Simulation summary

Within r2SCAN on HSE06 geometries, a pair made of a hydrogen interstitial defect and a substitutional nitrogen impurity at the oxygen site in bixbyite Y2O3 (charge +1, spin 1/2, about C1 symmetry, nucleus: N with 1 H at 1.04 Å and 4 Y at 2.40 to 2.60 Å, part of the defect and with the most spin) (remark: this charge is never the stable one; in a test radical the isotropic part was over 25% off the all-electron value) is found to have a ¹⁴N Fermi contact hyperfine constant of 40.7 MHz and an axial part b of the ¹⁴N hyperfine interaction (A∥ = a_iso + 2b) of 35.3 MHz.

Within DD-PBE0 on HSE06 geometries, a pair made of a native gallium interstitial and a substitutional boron impurity at the gallium site in α-GaN (charge 0, spin 1/2, about Cs symmetry, nucleus: N with 4 Ga at 1.92 to 1.96 Å, 3.92 Å from the atom with the most spin, mean of 2 alike) is found to have a ¹⁴N Fermi contact hyperfine constant of 10.5 MHz, an axial part b of the ¹⁴N hyperfine interaction (A∥ = a_iso + 2b) of 1.77 MHz, a CQ(¹⁴N) of -0.55 MHz and a N↑ − N↓ in the atom's Voronoi cell of 0.035 electrons.

Ga on Al's site next to interstitial N in wurtzite AlN (space group P63mc) (charge +2, spin 1/2, about C1 symmetry, nucleus: N with 1 N at 1.18 Å and 1 Al at 1.94 Å, part of the defect and with the most spin) was studied in PBEsol on HSE06 geometries, where its ¹⁴N Fermi contact hyperfine constant equals 11.1 MHz, its axial part b of the ¹⁴N hyperfine interaction (A∥ = a_iso + 2b) equals 28.6 MHz, its CQ(¹⁴N) equals 4.59 MHz and its N↑ − N↓ in the atom's Voronoi cell equals 0.519 electrons.

Within PBEsol on HSE06 geometries, a pair made of a substitutional carbon impurity at the boron site and a substitutional beryllium impurity at the boron site in hexagonal BN (at the measured lattice, charge -1, spin 1/2, about Cs symmetry, nucleus: N with 1 C at 1.36 Å, 1 B at 1.41 Å and 1 Be at 1.56 Å, 1.36 Å from the atom with the most spin) is found to have a ¹⁴N Fermi contact hyperfine constant of -5.21 MHz, an axial part b of the ¹⁴N hyperfine interaction (A∥ = a_iso + 2b) of 1.68 MHz, a CQ(¹⁴N) of -2.74 MHz and a N↑ − N↓ in the atom's Voronoi cell of 0.042 electrons.

A substitutional palladium impurity at the silicon site in β-Si3N4 (charge -3, spin 1/2, about C1 symmetry, nucleus: N with 2 Si at 1.65 Å and 1 Pd at 2.13 Å, 2.13 Å from the atom with the most spin) was studied in DD-PBE0 on HSE06 geometries, where its ¹⁴N Fermi contact hyperfine constant equals 49.8 MHz, its axial part b of the ¹⁴N hyperfine interaction (A∥ = a_iso + 2b) equals 7.04 MHz, its CQ(¹⁴N) equals -2.01 MHz and its N↑ − N↓ in the atom's Voronoi cell equals 0.145 electrons.

A pair made of a substitutional scandium impurity at the hafnium site and a substitutional nitrogen impurity at the oxygen site in baddeleyite-type HfO2 (charge +1, spin 1/2, on the O site with 3 Hf at a mean 2.08 Å, about C1 symmetry, nucleus: N with 1 O at 1.39 Å, 1 Sc at 2.13 Å and 1 Hf at 2.22 Å, part of the defect and with the most spin) was studied in DD-PBE0 on HSE06 geometries, where its ¹⁴N Fermi contact hyperfine constant equals 31.5 MHz, its axial part b of the ¹⁴N hyperfine interaction (A∥ = a_iso + 2b) equals 40.2 MHz, its CQ(¹⁴N) equals -7.31 MHz and its N↑ − N↓ in the atom's Voronoi cell equals 0.786 electrons.